Relaxed structures from a DFT study of the reaction O-Si(SiCl3)Cl(OH)* + H2O → O-Si(SiCl3)(OH)2* + HCl (co-reactant's ligand exchange; following O-H* + Si2Cl6 → O-Si(SiCl3)Cl2* + HCl and then O-Si(SiCl3)Cl2* + H2O → O-Si(SiCl3)Cl(OH)* + HCl; the grafted Si is bonded to one O of the surface; SiCl3 = trichlorosilyl) on α-cristobalite SiO2(101) with 4.9 single silanols per nm²

They can include metastable forms, forms that only their symmetry keeps from distorting, and reference structures, such as a clean host or a free molecule. Many lattices were held, and may come from another functional. Learned potentials proposed many of the starting structures, and made any amorphous part.

A slab (4 Cl, 16 H, 65 O and 34 Si atoms), relaxed in r2SCAN+rVV10 with the first 40 atoms held:
119
Lattice="12.8567 0 0 -2.0524 12.6918 0 0 0 25" pbc="T T F"
H 7.08 2.814 6
H 3.353 5.987 6
H -0.375 9.16 6
H 8.755 12.333 6
H 1.73 0.184 6.474
H 10.859 3.357 6.474
H 7.132 6.53 6.474
H 3.405 9.703 6.474
O 5.86 1.102 7.332
O 2.133 4.275 7.332
O 11.262 7.448 7.332
O 7.535 10.621 7.332
Si 6.589 2.542 7.355
Si 2.862 5.715 7.355
Si -0.866 8.888 7.355
Si 8.264 12.061 7.355
Si 2.254 0.294 7.843
O 9.266 0.518 7.774
Si 11.383 3.467 7.843
O 5.539 3.691 7.774
Si 7.656 6.64 7.843
O 1.812 6.864 7.774
Si 3.929 9.813 7.843
O 10.942 10.037 7.774
O 0 2.816 7.898
O 9.129 5.989 7.898
O 5.402 9.162 7.898
O 1.675 12.335 7.898
Si 5.232 0.017 8.345
O 2.383 1.84 8.29
Si 1.505 3.19 8.345
O 11.512 5.013 8.29
Si 10.634 6.363 8.345
O 7.785 8.186 8.29
Si 6.907 9.536 8.345
O 4.058 11.358 8.29
O 7.806 2.577 8.414
O 4.078 5.75 8.414
O 0.351 8.923 8.414
O 9.48 12.096 8.414
Si 9.109 1.722 8.851
O 10.409 2.678 8.865
Si 5.379 4.89 8.851
O 6.678 5.85 8.866
Si 1.654 8.067 8.859
O 2.954 9.024 8.865
Si 10.776 11.238 8.852
O -0.773 12.188 8.868
O 5.239 0.648 9.829
O 1.528 3.835 9.824
O 10.661 7.015 9.819
O 6.914 10.169 9.826
O 5.19 4.288 10.337
O 10.533 10.667 10.343
O 8.937 1.155 10.353
O 1.493 7.515 10.375
O 0.096 2.163 11.248
O 9.163 5.382 11.222
Si 4.569 0.435 11.277
Si 0.858 3.592 11.268
Si 9.97 6.785 11.254
O 5.417 8.587 11.311
Si 6.239 9.984 11.275
O 1.713 11.719 11.285
O 3.564 1.658 11.595
O -0.17 4.797 11.591
O 8.962 8.005 11.573
O 5.255 11.231 11.561
Si 9.421 1.404 11.881
Si 5.666 4.531 11.867
Si 1.924 7.721 11.927
Si 11.037 10.859 11.869
O -0.353 10.21 12.031
O 7.137 3.926 12.134
O 10.879 0.775 12.15
O 9.545 2.975 12.228
O 5.779 6.112 12.173
O 3.396 7.13 12.235
O 2.016 9.284 12.337
O -1.671 12.419 12.26
O 5.738 0.473 12.394
Si 12.434 1.123 12.39
O 2.015 3.635 12.4
Si 8.68 4.33 12.365
O 11.125 6.786 12.388
Si 4.958 7.479 12.406
O 7.412 9.996 12.387
Si 1.161 10.655 12.376
Si -0.412 5.916 12.741
Si 8.716 9.109 12.736
Si 5.037 12.343 12.718
O 8.342 0.661 12.826
Si 3.34 2.774 12.752
O 4.611 3.773 12.832
O 0.857 6.916 12.839
O 10.004 10.083 12.849
O -0.176 1.799 13.85
O 8.904 5.012 13.828
O 1.303 11.415 13.807
O 5.297 8.035 13.908
H 6.25 8.06 14.113
O 8.322 8.351 14.127
O 4.839 11.572 14.113
H 0.729 1.745 14.192
O 2.998 2.058 14.172
H 9.802 4.943 14.186
O -0.772 5.195 14.155
H -0.366 4.34 14.344
H 8.746 7.505 14.318
H 3.49 1.264 14.413
H 1.443 10.917 14.616
H 4.825 9.123 15.286
Cl 8.38 11.732 15.467
Si 4.853 11.326 15.708
O 4.756 9.753 16.03
Cl 8.615 1.712 16.195
Cl 3.212 12.258 16.537
Si 6.758 12.395 16.521
Cl 7.075 12.071 18.504

A slab (4 Cl, 16 H, 65 O and 34 Si atoms), relaxed in r2SCAN+rVV10 with the first 40 atoms held:
119
Lattice="12.8567 0 0 -2.0524 12.6918 0 0 0 25" pbc="T T F"
H 7.08 2.814 6
H 3.353 5.987 6
H -0.375 9.16 6
H 8.755 12.333 6
H 1.73 0.184 6.474
H 10.859 3.357 6.474
H 7.132 6.53 6.474
H 3.405 9.703 6.474
O 5.86 1.102 7.332
O 2.133 4.275 7.332
O 11.262 7.448 7.332
O 7.535 10.621 7.332
Si 6.589 2.542 7.355
Si 2.862 5.715 7.355
Si -0.866 8.888 7.355
Si 8.264 12.061 7.355
Si 2.254 0.294 7.843
O 9.266 0.518 7.774
Si 11.383 3.467 7.843
O 5.539 3.691 7.774
Si 7.656 6.64 7.843
O 1.812 6.864 7.774
Si 3.929 9.813 7.843
O 10.942 10.037 7.774
O 0 2.816 7.898
O 9.129 5.989 7.898
O 5.402 9.162 7.898
O 1.675 12.335 7.898
Si 5.232 0.017 8.345
O 2.383 1.84 8.29
Si 1.505 3.19 8.345
O 11.512 5.013 8.29
Si 10.634 6.363 8.345
O 7.785 8.186 8.29
Si 6.907 9.536 8.345
O 4.058 11.358 8.29
O 7.806 2.577 8.414
O 4.078 5.75 8.414
O 0.351 8.923 8.414
O 9.48 12.096 8.414
Si 1.647 8.067 8.849
Si 9.108 1.721 8.85
O 10.408 2.678 8.864
Si 5.375 4.889 8.851
O 6.676 5.849 8.869
O 2.959 9.014 8.871
Si 10.781 11.241 8.85
O -0.77 12.192 8.865
O 5.284 0.653 9.826
O 1.567 3.858 9.808
O 10.64 6.992 9.835
O 6.901 10.122 9.85
O 8.945 1.134 10.346
O 5.163 4.288 10.337
O 1.407 7.509 10.345
O 10.584 10.684 10.351
O 0.167 2.132 11.171
Si 0.916 3.565 11.248
Si 4.665 0.369 11.284
O 9.211 5.382 11.334
Si 10.034 6.776 11.316
O 1.904 11.607 11.261
Si 6.349 9.942 11.352
O 5.571 8.526 11.501
O 3.591 1.523 11.631
O -0.126 4.739 11.606
O 9.064 8.005 11.699
O 5.316 11.144 11.676
Si 9.489 1.379 11.854
Si 5.694 4.434 11.859
O 3.436 6.985 11.932
Si 1.958 7.638 11.858
Si -1.701 10.882 11.854
O 7.17 3.813 12.012
O -0.228 10.234 11.976
O 10.956 0.749 12.072
O 9.601 2.945 12.208
Si 12.501 1.121 12.333
O 5.799 5.994 12.28
O 2.115 9.18 12.332
O -1.556 12.443 12.255
O 5.838 0.446 12.397
O 2.087 3.575 12.366
Si 8.679 4.265 12.383
O 11.237 6.752 12.398
Si 4.938 7.347 12.388
O 7.568 10.04 12.399
Si 1.297 10.576 12.357
Si 3.373 2.675 12.75
O 8.455 0.61 12.834
O 4.67 3.64 12.832
Si -0.328 5.853 12.768
O 0.965 6.832 12.843
Si 8.865 9.153 12.828
Si 5.128 12.322 12.768
O 10.16 10.122 12.861
O -0.151 1.863 13.772
O 1.418 11.296 13.817
O 8.693 4.809 13.904
O 4.945 7.86 13.955
H 0.741 1.809 14.148
O 2.993 1.986 14.176
H -0.475 4.175 14.234
O -0.613 5.13 14.189
O 4.91 11.675 14.236
H 9.495 5.205 14.261
O 8.627 8.465 14.264
H 3.361 1.111 14.351
H 2.015 10.914 14.467
H 4.699 7.189 14.602
H 5.805 9.01 14.842
H 8.014 8.92 14.863
O 6.3 9.675 15.377
Cl 9.015 12.001 15.403
Si 5.608 11.126 15.592
Cl 8.93 1.796 15.979
Si 7.298 12.535 16.367
Cl 4.068 11.001 16.944
Cl 7.568 12.297 18.371

A slab (4 Cl, 16 H, 65 O and 34 Si atoms), relaxed in r2SCAN+rVV10 with the first 40 atoms held:
119
Lattice="12.8567 0 0 -2.0524 12.6918 0 0 0 25" pbc="T T F"
H 7.08 2.814 6
H 3.353 5.987 6
H -0.375 9.16 6
H 8.755 12.333 6
H 1.73 0.184 6.474
H 10.859 3.357 6.474
H 7.132 6.53 6.474
H 3.405 9.703 6.474
O 5.86 1.102 7.332
O 2.133 4.275 7.332
O 11.262 7.448 7.332
O 7.535 10.621 7.332
Si 6.589 2.542 7.355
Si 2.862 5.715 7.355
Si -0.866 8.888 7.355
Si 8.264 12.061 7.355
Si 2.254 0.294 7.843
O 9.266 0.518 7.774
Si 11.383 3.467 7.843
O 5.539 3.691 7.774
Si 7.656 6.64 7.843
O 1.812 6.864 7.774
Si 3.929 9.813 7.843
O 10.942 10.037 7.774
O 0 2.816 7.898
O 9.129 5.989 7.898
O 5.402 9.162 7.898
O 1.675 12.335 7.898
Si 5.232 0.017 8.345
O 2.383 1.84 8.29
Si 1.505 3.19 8.345
O 11.512 5.013 8.29
Si 10.634 6.363 8.345
O 7.785 8.186 8.29
Si 6.907 9.536 8.345
O 4.058 11.358 8.29
O 7.806 2.577 8.414
O 4.078 5.75 8.414
O 0.351 8.923 8.414
O 9.48 12.096 8.414
Si 9.109 1.722 8.849
Si 1.644 8.064 8.85
Si 10.781 11.24 8.848
O 10.41 2.678 8.865
Si 5.378 4.892 8.859
O 6.68 5.85 8.866
O 2.956 9.013 8.871
O -0.77 12.191 8.868
O 5.278 0.629 9.841
O 1.558 3.847 9.815
O 10.651 7.023 9.819
O 6.911 10.128 9.848
O 8.948 1.147 10.35
O 1.368 7.489 10.331
O 10.569 10.672 10.344
O 5.206 4.312 10.359
O 0.191 2.092 11.186
O 9.231 5.329 11.217
Si 4.661 0.361 11.305
Si 0.915 3.54 11.256
Si 10.021 6.739 11.272
Si 6.319 9.914 11.331
O 1.864 11.616 11.295
O 5.552 8.501 11.443
O -0.152 4.695 11.616
O 3.614 1.539 11.652
O 8.997 7.922 11.681
O 5.309 11.131 11.666
Si 1.944 7.602 11.838
Si -1.715 10.841 11.848
Si 9.484 1.374 11.862
Si 5.697 4.499 11.896
O 3.416 6.953 11.86
O -0.248 10.191 11.969
O 10.953 0.75 12.084
O 7.181 3.895 12.112
O 9.591 2.936 12.246
Si 12.505 1.093 12.349
O 5.79 6.052 12.318
O 2.089 9.148 12.305
O -1.588 12.392 12.281
O 5.832 0.41 12.426
O 2.083 3.573 12.373
Si 8.721 4.292 12.361
O 11.207 6.737 12.371
Si 4.874 7.386 12.417
O 7.542 10.001 12.396
Si 1.28 10.542 12.358
Si -0.36 5.837 12.747
O 8.45 0.596 12.828
Si 3.387 2.699 12.762
O 4.674 3.67 12.84
O 0.941 6.796 12.825
Si 8.835 9.104 12.77
O 10.141 10.043 12.835
Si 5.132 12.292 12.776
O -0.131 1.825 13.789
O 8.932 4.987 13.822
O 1.422 11.235 13.826
O 4.671 7.895 13.923
H 0.769 1.777 14.147
O 3 2.023 14.194
H 9.838 4.958 14.165
O -0.744 5.136 14.166
O 4.984 11.628 14.243
H -0.401 4.249 14.326
O 8.534 8.489 14.258
H 3.458 1.212 14.441
H 8.617 7.534 14.373
H 5.302 8.429 14.438
H 1.744 10.69 14.55
H 7.168 9.332 15.085
Cl 9.109 11.876 15.314
O 6.262 9.554 15.389
Si 5.699 11.07 15.582
Cl 9.123 1.751 15.923
Si 7.423 12.472 16.304
Cl 4.228 10.962 16.989
Cl 7.73 12.235 18.303

A slab (4 Cl, 16 H, 65 O and 34 Si atoms), relaxed in r2SCAN+rVV10 with the first 40 atoms held:
119
Lattice="12.8567 0 0 -2.0524 12.6918 0 0 0 25" pbc="T T F"
H 7.08 2.814 6
H 3.353 5.987 6
H -0.375 9.16 6
H 8.755 12.333 6
H 1.73 0.184 6.474
H 10.859 3.357 6.474
H 7.132 6.53 6.474
H 3.405 9.703 6.474
O 5.86 1.102 7.332
O 2.133 4.275 7.332
O 11.262 7.448 7.332
O 7.535 10.621 7.332
Si 6.589 2.542 7.355
Si 2.862 5.715 7.355
Si -0.866 8.888 7.355
Si 8.264 12.061 7.355
Si 2.254 0.294 7.843
O 9.266 0.518 7.774
Si 11.383 3.467 7.843
O 5.539 3.691 7.774
Si 7.656 6.64 7.843
O 1.812 6.864 7.774
Si 3.929 9.813 7.843
O 10.942 10.037 7.774
O 0 2.816 7.898
O 9.129 5.989 7.898
O 5.402 9.162 7.898
O 1.675 12.335 7.898
Si 5.232 0.017 8.345
O 2.383 1.84 8.29
Si 1.505 3.19 8.345
O 11.512 5.013 8.29
Si 10.634 6.363 8.345
O 7.785 8.186 8.29
Si 6.907 9.536 8.345
O 4.058 11.358 8.29
O 7.806 2.577 8.414
O 4.078 5.75 8.414
O 0.351 8.923 8.414
O 9.48 12.096 8.414
Si 9.109 1.722 8.849
Si 1.644 8.063 8.85
Si 10.781 11.24 8.848
O 10.41 2.678 8.865
Si 5.378 4.892 8.859
O 6.68 5.85 8.865
O 2.955 9.013 8.871
O -0.771 12.191 8.867
O 5.277 0.63 9.839
O 1.558 3.848 9.814
O 10.652 7.021 9.82
O 6.913 10.128 9.847
O 1.366 7.49 10.331
O 10.57 10.675 10.346
O 8.947 1.15 10.351
O 5.204 4.311 10.358
O 0.189 2.096 11.185
O 9.233 5.329 11.223
Si 4.659 0.362 11.303
Si 0.914 3.543 11.254
Si 10.024 6.74 11.275
Si 6.318 9.913 11.33
O 1.862 11.617 11.293
O 5.553 8.5 11.439
O 3.612 1.54 11.65
O -0.152 4.699 11.612
O 9.001 7.925 11.683
O 5.308 11.131 11.66
Si 1.943 7.603 11.838
Si 9.483 1.373 11.864
Si 5.697 4.498 11.895
O 3.416 6.954 11.855
Si -1.715 10.847 11.851
O -0.249 10.196 11.975
O 10.953 0.751 12.085
O 7.18 3.895 12.11
Si 12.503 1.098 12.349
O 9.588 2.935 12.253
O 5.789 6.052 12.316
O 2.088 9.149 12.303
O -1.588 12.398 12.283
O 5.832 0.411 12.423
O 2.082 3.577 12.371
Si 8.719 4.292 12.365
O 11.208 6.738 12.374
Si 4.873 7.385 12.414
O 7.539 10 12.396
Si 1.28 10.544 12.359
Si -0.358 5.837 12.748
O 8.45 0.591 12.828
Si 3.385 2.701 12.76
O 4.674 3.669 12.839
O 0.942 6.797 12.826
Si 8.835 9.107 12.771
O 10.138 10.051 12.837
Si 5.13 12.29 12.771
O -0.132 1.834 13.788
O 8.926 4.987 13.827
O 1.427 11.237 13.827
O 4.668 7.895 13.918
H 0.768 1.782 14.146
O 2.996 2.021 14.19
H 9.83 4.954 14.174
O -0.735 5.129 14.165
O 4.975 11.619 14.234
H -0.406 4.232 14.306
O 8.536 8.491 14.259
H 3.446 1.203 14.43
H 8.62 7.536 14.374
H 5.302 8.424 14.437
H 1.768 10.698 14.546
H 7.166 9.33 15.081
Cl 9.079 11.909 15.317
O 6.257 9.545 15.381
Si 5.68 11.056 15.575
Cl 9.048 1.745 15.944
Si 7.384 12.471 16.311
Cl 4.194 10.924 16.965
Cl 7.691 12.223 18.308

A slab (4 Cl, 18 H, 66 O and 34 Si atoms), relaxed in r2SCAN+rVV10 with the first 40 atoms held:
122
Lattice="12.8567 0 0 -2.0524 12.6918 0 0 0 25" pbc="T T F"
H 7.08 2.814 6
H 3.353 5.987 6
H -0.375 9.16 6
H 8.755 12.333 6
H 1.73 0.184 6.474
H 10.859 3.357 6.474
H 7.132 6.53 6.474
H 3.405 9.703 6.474
O 5.86 1.102 7.332
O 2.133 4.275 7.332
O 11.262 7.448 7.332
O 7.535 10.621 7.332
Si 6.589 2.542 7.355
Si 2.862 5.715 7.355
Si -0.866 8.888 7.355
Si 8.264 12.061 7.355
Si 2.254 0.294 7.843
O 9.266 0.518 7.774
Si 11.383 3.467 7.843
O 5.539 3.691 7.774
Si 7.656 6.64 7.843
O 1.812 6.864 7.774
Si 3.929 9.813 7.843
O 10.942 10.037 7.774
O 0 2.816 7.898
O 9.129 5.989 7.898
O 5.402 9.162 7.898
O 1.675 12.335 7.898
Si 5.232 0.017 8.345
O 2.383 1.84 8.29
Si 1.505 3.19 8.345
O 11.512 5.013 8.29
Si 10.634 6.363 8.345
O 7.785 8.186 8.29
Si 6.907 9.536 8.345
O 4.058 11.358 8.29
O 7.806 2.577 8.414
O 4.078 5.75 8.414
O 0.351 8.923 8.414
O 9.48 12.096 8.414
Si 1.646 8.066 8.844
Si 9.105 1.718 8.857
O 10.41 2.672 8.865
Si 5.38 4.892 8.852
O 6.679 5.853 8.868
O 2.955 9.016 8.874
Si 10.781 11.24 8.851
O -0.77 12.191 8.868
O 5.279 0.681 9.805
O 1.58 3.808 9.836
O 10.697 7.018 9.817
O 6.823 10.15 9.839
O 1.397 7.487 10.331
O 8.918 1.147 10.356
O 5.209 4.314 10.353
O 10.595 10.676 10.356
O 0.227 2.056 11.23
O 9.341 5.279 11.205
Si 4.727 0.403 11.284
Si 0.973 3.49 11.293
Si 10.102 6.705 11.279
O 1.991 11.622 11.304
Si 6.382 9.96 11.386
O 3.618 1.521 11.648
O 5.649 8.523 11.573
O -0.074 4.657 11.668
O 9.064 7.861 11.691
O 3.495 6.976 11.833
Si 2.004 7.593 11.82
Si 9.497 1.33 11.863
Si 5.77 4.465 11.865
O -0.162 10.223 11.924
Si -1.665 10.812 11.855
O 5.362 11.119 11.855
O 10.967 0.671 11.977
O 7.256 3.862 12.019
O 9.666 2.893 12.248
O 7.738 10.044 12.247
O 5.935 0.54 12.328
Si 12.488 1.038 12.346
Si 8.792 4.246 12.332
O 5.873 6.016 12.313
O 2.163 9.138 12.299
Si 1.362 10.539 12.318
O -1.566 12.355 12.338
O 2.136 3.501 12.424
O 11.3 6.715 12.366
Si 4.958 7.337 12.413
Si 3.476 2.668 12.785
O 4.757 3.652 12.831
Si -0.274 5.822 12.774
O 1.037 6.779 12.827
Si 8.908 9.072 12.755
O 8.5 0.606 12.894
O 10.269 9.944 12.851
Si 5.134 12.358 12.894
O -0.255 1.765 13.803
O 8.927 4.948 13.797
O 1.576 11.052 13.865
O 4.714 7.74 13.982
H 1.46 11.982 14.101
O 3.261 1.935 14.224
H 9.781 4.849 14.238
O -0.631 5.163 14.216
O 8.498 8.471 14.211
H 0.443 1.461 14.391
H -0.286 4.28 14.388
H 8.733 7.556 14.398
O 4.674 11.915 14.36
H 2.922 10.331 14.558
H 5.409 7.702 14.66
H 3.81 8.93 14.655
O 6.569 10.489 14.752
H 3.947 2.005 14.897
O 3.619 9.825 15.062
H 7.127 9.772 15.081
Si 5.125 10.721 15.494
Cl 5.528 8.907 16.807
Cl 4.735 0.185 16.884
Cl 7.898 1.175 17.011
Si 4.635 12.227 17.209
Cl 4.724 11.598 19.138

A slab (4 Cl, 18 H, 66 O and 34 Si atoms), relaxed in r2SCAN+rVV10 with the first 40 atoms held:
122
Lattice="12.8567 0 0 -2.0524 12.6918 0 0 0 25" pbc="T T F"
H 7.08 2.814 6
H 3.353 5.987 6
H -0.375 9.16 6
H 8.755 12.333 6
H 1.73 0.184 6.474
H 10.859 3.357 6.474
H 7.132 6.53 6.474
H 3.405 9.703 6.474
O 5.86 1.102 7.332
O 2.133 4.275 7.332
O 11.262 7.448 7.332
O 7.535 10.621 7.332
Si 6.589 2.542 7.355
Si 2.862 5.715 7.355
Si -0.866 8.888 7.355
Si 8.264 12.061 7.355
Si 2.254 0.294 7.843
O 9.266 0.518 7.774
Si 11.383 3.467 7.843
O 5.539 3.691 7.774
Si 7.656 6.64 7.843
O 1.812 6.864 7.774
Si 3.929 9.813 7.843
O 10.942 10.037 7.774
O 0 2.816 7.898
O 9.129 5.989 7.898
O 5.402 9.162 7.898
O 1.675 12.335 7.898
Si 5.232 0.017 8.345
O 2.383 1.84 8.29
Si 1.505 3.19 8.345
O 11.512 5.013 8.29
Si 10.634 6.363 8.345
O 7.785 8.186 8.29
Si 6.907 9.536 8.345
O 4.058 11.358 8.29
O 7.806 2.577 8.414
O 4.078 5.75 8.414
O 0.351 8.923 8.414
O 9.48 12.096 8.414
Si 9.109 1.721 8.846
Si 1.643 8.063 8.845
Si 10.781 11.241 8.846
O 10.409 2.677 8.864
Si 5.378 4.892 8.851
O 6.678 5.851 8.867
O 2.953 9.014 8.872
O -0.769 12.192 8.865
O 5.261 0.62 9.842
O 1.57 3.848 9.814
O 10.657 7.021 9.818
O 6.907 10.132 9.856
O 8.942 1.125 10.335
O 5.196 4.299 10.344
O 1.377 7.472 10.322
O 10.581 10.676 10.341
O 0.207 2.093 11.181
O 9.258 5.351 11.249
Si 4.679 0.379 11.323
Si 0.933 3.538 11.257
Si 10.044 6.764 11.288
O 5.486 8.52 11.372
Si 6.332 9.905 11.351
O 1.878 11.634 11.379
O -0.128 4.692 11.624
O 3.631 1.558 11.671
O 9.044 7.96 11.683
O 5.346 11.129 11.748
Si 9.513 1.366 11.832
Si 1.952 7.579 11.824
Si -1.714 10.845 11.847
Si 5.747 4.481 11.857
O 3.427 6.926 11.868
O 10.977 0.709 12.017
O 7.218 3.853 12.029
O -0.245 10.175 11.967
O 9.654 2.934 12.171
O 5.852 6.048 12.25
Si 12.514 1.077 12.322
Si 8.751 4.265 12.344
Si 4.913 7.353 12.328
O 2.123 9.13 12.275
O -1.532 12.401 12.267
O 5.874 0.451 12.408
O 2.101 3.556 12.377
O 11.249 6.747 12.366
Si 1.278 10.502 12.364
O 7.509 9.884 12.451
O 8.484 0.638 12.833
Si 3.431 2.731 12.773
O 4.719 3.701 12.838
Si -0.34 5.833 12.759
O 0.971 6.787 12.831
Si 8.868 9.086 12.847
O 10.122 10.109 12.838
Si 5.168 12.337 12.812
O -0.186 1.799 13.778
O 8.85 4.862 13.843
O 4.926 7.812 13.893
O 1.467 10.943 13.931
H 0.671 1.714 14.214
O 3.105 2.063 14.223
H 9.726 5.036 14.211
O -0.695 5.137 14.181
H -0.423 4.221 14.307
H 4.311 8.494 14.271
O 8.846 8.482 14.331
H 1.158 11.796 14.253
O 4.981 11.798 14.313
H 8.142 7.92 14.679
H 2.752 10.035 14.819
H 3.791 1.992 14.894
H 5.769 7.246 15.047
O 3.596 9.687 15.179
Si 4.707 10.838 15.576
O 6.079 10.14 16.033
Cl 6.557 6.951 16.106
H 6.161 9.216 16.313
Cl 3.986 0.13 16.722
Si 3.865 12.249 17.228
Cl 7.015 1.267 17.368
Cl 3.762 11.35 19.049

A slab (4 Cl, 18 H, 66 O and 34 Si atoms), relaxed in r2SCAN+rVV10 with the first 40 atoms held:
122
Lattice="12.8567 0 0 -2.0524 12.6918 0 0 0 25" pbc="T T F"
H 7.08 2.814 6
H 3.353 5.987 6
H -0.375 9.16 6
H 8.755 12.333 6
H 1.73 0.184 6.474
H 10.859 3.357 6.474
H 7.132 6.53 6.474
H 3.405 9.703 6.474
O 5.86 1.102 7.332
O 2.133 4.275 7.332
O 11.262 7.448 7.332
O 7.535 10.621 7.332
Si 6.589 2.542 7.355
Si 2.862 5.715 7.355
Si -0.866 8.888 7.355
Si 8.264 12.061 7.355
Si 2.254 0.294 7.843
O 9.266 0.518 7.774
Si 11.383 3.467 7.843
O 5.539 3.691 7.774
Si 7.656 6.64 7.843
O 1.812 6.864 7.774
Si 3.929 9.813 7.843
O 10.942 10.037 7.774
O 0 2.816 7.898
O 9.129 5.989 7.898
O 5.402 9.162 7.898
O 1.675 12.335 7.898
Si 5.232 0.017 8.345
O 2.383 1.84 8.29
Si 1.505 3.19 8.345
O 11.512 5.013 8.29
Si 10.634 6.363 8.345
O 7.785 8.186 8.29
Si 6.907 9.536 8.345
O 4.058 11.358 8.29
O 7.806 2.577 8.414
O 4.078 5.75 8.414
O 0.351 8.923 8.414
O 9.48 12.096 8.414
Si 1.646 8.066 8.844
Si 9.105 1.717 8.856
O 10.41 2.672 8.865
Si 5.38 4.892 8.853
O 6.679 5.854 8.867
O 2.954 9.017 8.873
Si 10.781 11.24 8.852
O -0.77 12.191 8.868
O 5.274 0.684 9.803
O 1.582 3.811 9.834
O 10.691 7.018 9.817
O 6.825 10.154 9.838
O 1.401 7.489 10.333
O 8.916 1.14 10.353
O 5.217 4.313 10.355
O 10.594 10.679 10.357
O 0.22 2.066 11.226
O 9.334 5.291 11.222
Si 4.724 0.415 11.284
Si 0.97 3.498 11.291
Si 10.097 6.715 11.283
O 1.99 11.633 11.314
Si 6.38 9.97 11.383
O 3.616 1.534 11.646
O 5.647 8.532 11.568
O -0.075 4.669 11.659
O 9.065 7.878 11.695
O 3.495 6.986 11.847
Si 2.003 7.599 11.825
O 5.358 11.129 11.847
Si 9.499 1.33 11.856
Si 5.773 4.47 11.869
O -0.164 10.231 11.925
Si -1.666 10.821 11.855
O 10.968 0.668 11.971
O 7.256 3.865 12.037
O 9.672 2.894 12.228
O 5.938 0.559 12.318
Si 12.487 1.044 12.341
Si 8.796 4.245 12.342
O 5.874 6.024 12.309
O 2.159 9.145 12.301
O 7.731 10.057 12.25
Si 1.359 10.546 12.324
O -1.562 12.365 12.334
O 2.13 3.509 12.424
O 11.299 6.727 12.367
Si 4.963 7.347 12.414
Si 3.472 2.679 12.785
O 4.753 3.662 12.833
Si -0.277 5.829 12.77
O 1.034 6.784 12.83
Si 8.904 9.088 12.758
O 8.501 0.613 12.893
O 10.265 9.96 12.855
Si 5.131 12.37 12.886
O -0.26 1.775 13.796
O 8.949 4.919 13.816
O 1.568 11.052 13.873
O 4.737 7.757 13.986
H 1.45 11.98 14.114
O 3.251 1.95 14.225
H 9.825 4.86 14.219
O -0.64 5.161 14.207
O 8.486 8.496 14.215
O 4.658 11.927 14.347
H 0.424 1.461 14.395
H -0.298 4.274 14.372
H 8.773 7.604 14.439
H 5.448 7.717 14.644
H 2.921 10.334 14.564
H 3.825 8.946 14.669
O 6.563 10.526 14.765
H 3.955 1.974 14.883
O 3.621 9.839 15.074
H 7.127 9.82 15.108
Si 5.117 10.757 15.503
Cl 4.662 0.179 16.844
Cl 7.775 1.303 16.901
Cl 5.523 8.987 16.854
Si 4.592 12.308 17.171
Cl 4.722 11.758 19.122

A slab (4 Cl, 18 H, 66 O and 34 Si atoms), relaxed in r2SCAN+rVV10 with the first 40 atoms held:
122
Lattice="12.8567 0 0 -2.0524 12.6918 0 0 0 25" pbc="T T F"
H 7.08 2.814 6
H 3.353 5.987 6
H -0.375 9.16 6
H 8.755 12.333 6
H 1.73 0.184 6.474
H 10.859 3.357 6.474
H 7.132 6.53 6.474
H 3.405 9.703 6.474
O 5.86 1.102 7.332
O 2.133 4.275 7.332
O 11.262 7.448 7.332
O 7.535 10.621 7.332
Si 6.589 2.542 7.355
Si 2.862 5.715 7.355
Si -0.866 8.888 7.355
Si 8.264 12.061 7.355
Si 2.254 0.294 7.843
O 9.266 0.518 7.774
Si 11.383 3.467 7.843
O 5.539 3.691 7.774
Si 7.656 6.64 7.843
O 1.812 6.864 7.774
Si 3.929 9.813 7.843
O 10.942 10.037 7.774
O 0 2.816 7.898
O 9.129 5.989 7.898
O 5.402 9.162 7.898
O 1.675 12.335 7.898
Si 5.232 0.017 8.345
O 2.383 1.84 8.29
Si 1.505 3.19 8.345
O 11.512 5.013 8.29
Si 10.634 6.363 8.345
O 7.785 8.186 8.29
Si 6.907 9.536 8.345
O 4.058 11.358 8.29
O 7.806 2.577 8.414
O 4.078 5.75 8.414
O 0.351 8.923 8.414
O 9.48 12.096 8.414
Si 1.647 8.065 8.847
Si 9.107 1.72 8.854
O 10.41 2.674 8.865
Si 5.38 4.894 8.855
O 6.681 5.851 8.866
O 2.953 9.018 8.871
Si 10.778 11.239 8.851
O -0.77 12.189 8.868
O 5.242 0.63 9.834
O 1.548 3.818 9.832
O 10.672 7.015 9.816
O 6.925 10.162 9.833
O 1.412 7.486 10.338
O 10.56 10.676 10.349
O 8.917 1.157 10.355
O 5.203 4.34 10.364
O 0.136 2.101 11.226
O 9.23 5.32 11.201
Si 4.621 0.413 11.302
Si 0.891 3.534 11.273
Si 10.004 6.743 11.254
O 5.461 8.54 11.291
Si 6.281 9.944 11.296
O 1.759 11.694 11.35
O 3.604 1.628 11.621
O -0.151 4.721 11.614
O 8.98 7.937 11.599
O 5.29 11.169 11.634
Si 9.422 1.361 11.883
Si 5.696 4.555 11.895
Si 1.915 7.637 11.864
Si 11.058 10.837 11.879
O 3.392 7.013 12.029
O -0.321 10.198 12.044
O 10.895 0.731 12.083
O 7.165 3.941 12.135
O 9.552 2.927 12.268
O 5.798 6.121 12.29
O 2.053 9.197 12.292
O -1.644 12.39 12.313
O 5.799 0.445 12.394
Si 12.436 1.088 12.369
O 2.035 3.549 12.419
Si 8.718 4.305 12.366
O 11.172 6.744 12.373
Si 4.904 7.462 12.36
O 7.448 9.906 12.411
Si 1.208 10.569 12.368
Si -0.389 5.855 12.747
Si 3.398 2.75 12.775
O 4.646 3.772 12.845
O 0.895 6.841 12.832
Si 8.765 9.038 12.776
O 10.031 10.049 12.839
Si 5.069 12.285 12.802
O 8.39 0.596 12.852
O -0.238 1.804 13.824
O 8.946 5.028 13.809
O 4.903 8.119 13.859
O 1.453 11.046 13.923
O 3.14 2.019 14.206
H 9.846 4.982 14.164
O -0.757 5.147 14.165
H 8.685 7.344 14.228
O 8.516 8.294 14.191
H 5.692 8.58 14.214
O 4.798 11.587 14.198
H 1.23 11.935 14.226
H 0.616 1.692 14.258
H -0.412 4.26 14.322
H 3.776 9.079 14.643
H 2.677 10.282 14.729
H 3.874 1.98 14.835
O 3.404 9.805 15.228
O 6.186 10.03 15.439
Cl 6.293 1.862 15.463
Si 4.785 10.87 15.728
H 6.516 9.571 16.221
Si 6.095 0.197 16.698
Cl 1.983 12.658 16.875
Cl 4.615 10.013 17.777
Cl 6.839 0.768 18.498
